Compound  Symmetry  System  Theory  Result  expt.
U2Co3Si  P63/mmc  +3.6% biaxial strain in the (0001) plane  GGA-PBEsol  a 5.218 Å; cell length c 7.245 Å; volumetric mass density 13.23 g/cm3; mean NN distance 2.454 Å; distance from cobalt to the closest atom in its first coordination shell 2.363 Å; maximum distance from Co to its first-shell neighbors 2.923 Å  unstrained U2Co3Si (MgZn2 type, P63/mmc): a = 5.139, c = 7.585 Å
triclinic AgAu₃Hg₄S₄  P1̄, No. 2  -  HSE06 hybrid DFT  a 6.588 Å; length of lattice vector b 7.045 Å; cell length c 7.591 Å; volumetric mass density 8.628 g/cm3; mean NN distance 2.359 Å; distance from mercury to the closest atom in its first coordination shell 2.429 Å  -
orthorhombic SSe₂Te₃Zn₆  Pmm2, No. 25  -  HSE06 hybrid DFT  a 4.165 Å; length of lattice vector b 12.50 Å; cell length c 5.858 Å; volumetric mass density 5.253 g/cm3; mean NN distance 2.497 Å  -
Se2S  C2  -  r2SCAN+D3(BJ)  a 7.338 Å; length of lattice vector b 4.476 Å; cell length c 4.806 Å; volumetric mass density 3.998 g/cm3; mean NN distance 2.227 Å; lattice parameter β (conventional cell) 90.62 degrees  -